Compound & Space group & Case & Functional & Result \\
\hline
YGaC & Cmcm & - & r²SCAN & calculated band gap 0.00 eV \\
lanthanum yttrium germanide (LaYGe2) & Pmn21, no. 31 & - & PBEsol & incompressibility 79 GPa \\
barium arsenate & R-3m, no. 166 & - & HSE06 & calculated minimum direct energy gap 6.49 eV; calculated Eg^SOC 6.27 eV \\
WMoS4 & Pnma & (001) surface, against: TiO2 & r²SCAN+rVV10 & semilocal ionization energy 5.40 eV; EA (semi-local DFT) 4.37 eV \\
scandium titanium silicide (Sc9Ti11Si12) & P-62m, no. 189 & - & r²SCAN & shear modulus 92 GPa; elastic modulus (E) 218 GPa \\
TiSi11N16 & Pm & (10-2) surface & r²SCAN & surface energy σ 2.02 J m⁻² \\
Ta-Nb-Pb compound TaNbPb & P4/nmm, no. 129 & - & r²SCAN & shear modulus 28 GPa; elastic modulus (E) 74 GPa \\
lanthanum dioxymonocyanamide & P-3m1, no. 164 & - & r²SCAN+rVV10 & net spin moment 0.00 Bohr magnetons per atom \\
NbXeF7 & P21/c, no. 14 & - & an optimally tuned hybrid (PBE-based, with a spin-orbit correction) & min. direct gap minus Eg (optimally tuned hybrid DFT) 0.00 eV \\
Y-Au-Al compound Y2AuAl & Fm-3m, no. 225 & - & r²SCAN & cell volume per atom 23.7 Å^3/atom \\
HfAgCsSe2S & P21/m, no. 11 & - & r²SCAN+rVV10 & cell volume per atom 27.4 Å^3/atom \\
metaarsenic acid & C2/c, no. 15 & - & r²SCAN+D4 & ρ_calc 4.39 g/cc; formation energy with respect to competing phases 21 meV/atom \\